First-principles data

At the DFT (r2SCAN) level, tetragonal Ge1 Nb2 Si1 Y2 (space group P4mm) shows a μ_Nb of 0.06 μB.
According to DFT (r2SCAN), cubic Au1 Ge1 La2 (space group Fm-3m) has a μ_La of 0.20 μB, a μ_Au of 0.07 μB and a μ_Ge of -0.05 μB.
At the DFT (r2SCAN) level, MnFe4Zn (space group P-3m1) shows a μ_Mn of 3.47 μB and a μ_Zn of -0.09 μB.
According to DFT (r2SCAN), tetragonal Al2 Cr1 Ir2 Pd1 Ti2 (space group P-4m2) has a μ_Ti of -0.28 μB, a μ_Cr of 1.89 μB and a μ_Pd of -0.10 μB.
According to r2SCAN+U, rhombohedral Be2 Cr1 F8 Tl1 (space group R-3) has a μ_Cr of 2.42 μB.
According to DFT (r2SCAN), orthorhombic Ir1 Ni1 Y6 (space group Pmc21) has a μ_Ni of 0.07 μB and a μ_Ir of 0.03 μB.
According to r2SCAN+rVV10, trigonal Ag2 As2 Ba1 Eu1 (space group P-3m1) has a μ_Eu of 6.86 μB.
According to r2SCAN+rVV10, monoclinic Fr1 Te2 V1 (space group C2/c) has a μ_V of 1.98 μB and a μ_Te of -0.10 μB.
According to DFT (r2SCAN), monoclinic Fe2 Pt8 Zn1 (space group C2/m) has a μ_Fe of 3.44 μB.
At the DFT (r2SCAN) level, Ba2Ag2F7 (space group C2/m) shows a μ_Ag of 0.31 μB.
At the r2SCAN+U level, tetragonal F6 Fr3 Mn1 (space group I4/mmm) shows a μ_Mn of 3.31 μB.
At the DFT (r2SCAN) level, tetragonal Np1 P4 S12 (space group I41/a) shows a μ_Np of 2.97 μB.
At the DFT (r2SCAN) level, cubic Cu1 Rh2 Sb1 (space group Fm-3m) shows a μ_Rh of 0.11 μB.
According to DFT (r2SCAN), PdPt2 (space group I4/mmm) has a μ_Pd of 0.36 μB and a μ_Pt of 0.36 μB.
According to r2SCAN+U, Na2MgMnF6 (space group P21/c) has a μ_Mn of 4.25 μB.
At the DFT (r2SCAN) level, cubic Co1 Mn1 Ti1 V1 (space group F-43m) shows a μ_Ti of -0.08 μB, a μ_V of 0.39 μB, a μ_Mn of -0.33 μB and a μ_Co of 1.25 μB.
At the DFT (r2SCAN) level, triclinic Fe1 Sn1 Y4 (space group P-1) shows a μ_Fe of 2.47 μB and a μ_Sn of -0.05 μB.
At the DFT (r2SCAN) level, Ag3SnBr2F6 (space group C2/m) shows a μ_Br of 0.11 μB.
At the r2SCAN+U level, Cs3Mg2PuBr9 (space group P-3m1) shows a μ_Pu of 5.56 μB.
According to r2SCAN+rVV10, monoclinic Ag1 Br5 K1 Pu1 (space group C2/c) has a μ_Pu of 4.80 μB.
At the DFT (r2SCAN) level, orthorhombic Ni3 Pt1 (space group Pmmm) shows a μ_Pt of 0.37 μB.
According to r2SCAN+U, rhombohedral Cl6 Pu1 Tl1 (space group R-3) has a μ_Pu of 3.34 μB and a μ_Cl of -0.08 μB.
According to DFT (r2SCAN), orthorhombic Co3 Nb1 Ti2 (space group Imma) has a μ_Nb of 0.27 μB.
At the DFT (r2SCAN) level, tetragonal Fe1 In3 Pt12 (space group P4/mmm) shows a μ_Fe of 3.62 μB.